DFT results

1. zinc blende SiGe [F-43m], Si vacancy defect paired with B incorporated on the Si sublattice, ordered alloy, total magnetic moment 1 μB for q = 0 and 2 μB for q = -1: r2SCAN meta-GGA (remark: the spin is unsure; this method missed its lab check) (0/−1) defect level above the top of the valence band 0.24 eV, (0/−1) defect level below the bottom of the conduction band 0.53 eV
2. 4H-silicon carbide, Ti incorporated on the Si sublattice paired with S incorporated on the C sublattice, most stable geometry for each charge state: DD-r2SCAN (remark: not checked against measurements) (+1/0) defect level above the top of the valence band 2.86 eV, pressure coefficient of ε(+1/0) − EV 6 meV/GPa, pressure coefficient of the depth of the (+1/0) charge transition level below the conduction band edge -3 meV/GPa
3. anatase (titanium dioxide), Sc incorporated on the Ti sublattice, net magnetization 1 μB (q = 0), 0 μB (q = -1): HISS (remark: the same atoms are lower as another defect; the host itself traps this carrier about as well; this method missed its lab check) (0/−1) defect level above the top of the valence band 1.37 eV, (0/−1) defect level below the bottom of the conduction band 3.09 eV
4. Ga7AlAs8 [F-43m], Ni on Ga's site, an ordered alloy, on the 4a site with 4 As neighbours at a mean 2.46 Å: r2SCAN with HSE06 band edges (remark: spin-orbit coupling matters here, and is left out; less sure for a partly filled d or f shell; a charge may not be stable; this method missed its lab check) (−1/−2) defect level above the top of the valence band 1.29 eV, (−1/−2) defect level below the bottom of the conduction band 0.19 eV
5. GaAl7N8 [Cm], Se incorporated on the N sublattice, at the 4b lattice site of an ordered alloy, surrounded by 3 aluminum and 1 gallium atoms averaging 1.90 Å from the site: HSE06 hybrid DFT (remark: a lower state may be missing; the host's gap may be too narrow; this method missed its lab check) (+1/0) defect level above the top of the valence band 4.92 eV, (+1/0) defect level below the bottom of the conduction band 0.31 eV
6. Ga_ad on free-standing ML 2H-WS2: rev-vdW-DF2 (remark: depends on the cell's size; such values missed their lab check) (0/−1) defect level above the top of the valence band 2.20 eV, (0/−1) defect level below the bottom of the conduction band -0.33 eV, (0/-1) charge transition level relative to the vacuum level -3.73 eV
7. Aurivillius-phase SrBi2Ta2O9 [Cmc21], As on Ta's site: r2SCAN with HSE06 band edges (remark: the host's gap is unsure) (0/−2) defect level above the top of the valence band 3.13 eV, (0/−2) defect level below the bottom of the conduction band 0.64 eV
8. diamond (carbon), substitutional Mg atom paired with a substitutional Ge atom, most stable geometry for each charge state: HSE06 hybrid DFT (+1/0) defect level above the top of the valence band 0.47 eV, pressure coefficient of ε(+1/0) − EV -2 meV/GPa, pressure coefficient of the depth of the (+1/0) charge transition level below the conduction band edge 7 meV/GPa